Calculated properties

1. tetrarooseveltite (bismuth arsenate), (001) surface, 5.9 Å film: DFT (PBE) electron affinity (EA) 4.7 eV
2. NbPt<sub>2</sub>Si<sub>3</sub> (space group Pmc2<sub>1</sub>, orthorhombic), Hf<sub>Nb</sub> center, 1 in 4: DFT (r2SCAN) a-axis length 3.575 Å, lattice constant b 9.421 Å, unit-cell edge length c 5.521 Å, avg. dopant–NN distance (10 neighbors) 2.781 Å, relative change in volume per atom 1.193 %
3. EuO, (110) film, about 9 Å thick, with Gd for the outermost Eu: hybrid DFT (HSE06) calculated bandgap energy 0.0 eV
4. K<sub>2</sub>PdF<sub>4</sub> (potassium tetrafluoropalladate(II)) (space group I4/mmm, tetragonal), (001) surface, 12.8 Å film: revPBE WF 3.1 eV
5. WO<sub>3</sub> (tungsten trioxide) (space group P4/nmm, tetragonal): DFT (LDA) (remark: doubtful: it includes the strain energy of another functional's geometry) formation energy -2.5 eV/atom; vs measured: WO3 (P21/c): formation enthalpy -201.45 kcal/mol (298 K, yellow form)
6. TiVO<sub>4</sub> (space group Pmn2<sub>1</sub>, orthorhombic), (100) surface, 7.4 Å film: DFT (PBEsol) largest atomic spin magnetic moment 0.871 μB
7. PdSeS (space group P2<sub>1</sub>/c, monoclinic): B3LYP calculated largest gap near E<sub>F</sub> 1.284 eV, calculated energy gap between occupied and unoccupied states 1.284 eV; vs measured: PdSeS (PdS2 type): band gap 0.65 eV
8. δ-Al<sub>3</sub>Ni<sub>2</sub> (space group P-3m1, trigonal), (0001) surface, 19.6 Å film: WC DOS within ~0.2 eV of E<sub>F</sub> 0.263 states/eV per atom
9. TiNbO<sub>4</sub> (space group Cmmm, orthorhombic): DFT (r2SCAN) DOS within ~0.2 eV of E<sub>F</sub> 0.552 states/eV per atom
10. ThTiB<sub>4</sub> (space group Cmmm, orthorhombic), C<sub>B</sub> center (site 2 of 3), 3.12% C: DFT (r2SCAN) DOS within ~0.4 eV of E<sub>F</sub> 0.265 states/eV per atom
11. AlGaN2 (space group Pca21), (100) surface, 11.0 Å film: DFT (PBEsol) VBM depth below vacuum 5.8 eV
12. IrCoAl<sub>2</sub> (space group P4/mmm, tetragonal), Ga<sub>Al</sub> center, 25% Ga: r2SCAN+rVV10 (remark: doubtful: the average over energy may be far from the value at the Fermi level itself, and can even change the other way) DOS within ~0.4 eV of E<sub>F</sub> 0.235 states/eV per atom
13. Ga<sub>4</sub>GeS<sub>8</sub> (space group C2/m, monoclinic): DFT (PBEsol) (remark: doubtful: it relaxed to a cell whose proportions differ from the given one's by over 8%) volume per atom 21 Å3/atom
14. In3Cu5O4 (space group P2), (100) surface, 4.5 Å film: DFT (PBE) surface energy 0.4 J/m^2
15. Ta<sub>4</sub>Nb<sub>2</sub>CN<sub>2</sub> (space group C2, monoclinic): DFT (PBEsol) (remark: doubtful: it includes the strain energy of another functional's geometry) energy of mixing ΔE<sub>mix</sub> (reference states: Ta<sub>6</sub>CN<sub>2</sub> and Nb<sub>6</sub>CN<sub>2</sub>, both in space group P-31m) -4.169 meV/atom
16. In4Se3S (space group Pm): PBEsol+D3(BJ) (remark: doubtful: it includes the strain energy of another functional's geometry) formation energy -0.5 eV/atom